{"formula": "barium scandium zirconium oxide Ba2ScZrO6", "sg": "No. 225", "xc": "DFT (LDA)", "E_f [eV per atom]": -3.42}